Ni3Sr2Si3P6 in R32 | r2SCAN meta-GGA | density: 4.04 g/cc | E_coh: 4.22 eV atom⁻¹ | total density of states (TDOS) at E_F: 0.302 per eV per atom
BiCaO2Cl in Pcca, spin polarisation off | r²SCAN+rVV10 | density: 4.97 g/cc | E_coh: 4.58 eV atom⁻¹
MnAgCs2F6 in P4_2/mnm | r2SCAN meta-GGA | density: 5.18 g/cc | E_coh: 3.94 eV atom⁻¹
Ca2FeAlO5 in Ima2 | r2SCAN meta-GGA | density: 3.86 g/cc | decomposition energy ΔE_d (compound minus competing phases): 7 meV per atom | E_coh: 5.82 eV atom⁻¹; vs experiment: density 3.74 g/cm³ (brownmillerite)